Task: estimate the r2SCAN result for Co3Ni2Rh2 in C2/m, No. 12.
Answer: partial DOS of Co 3d states at E_F per eV and Co atom 0.89, partial DOS of Ni 3d states at E_F per eV and Ni atom 0.75 and partial DOS of Rh 4d states at E_F per eV and Rh atom 0.56

Q: What does r2SCAN give for ScZr2AlC in P4/mmm, No. 123?
A: The 3d-projected electron count per Sc site in the occupied bands is 1.8, the occupied Sc 3d band center relative to the Fermi level is -2.16 eV, the 4d-projected electron count per Zr site in the occupied bands is 3.0, the occupied Zr 4d band center relative to the Fermi level is -2.33 eV, the 3p-projected electron count per Al site in the occupied bands is 2.6 and the occupied Al 3p band center relative to the Fermi level is -2.07 eV.

Q: What does r2SCAN give for SrAu2GaSn in P4/nmm, No. 129?
A: The theoretical E_g^SOC is 0.00 eV.

Task: estimate the r²SCAN+U+rVV10 result for RbNaMnI4 in P21/m, No. 11.
Answer: net spin moment 0.00 μB per atom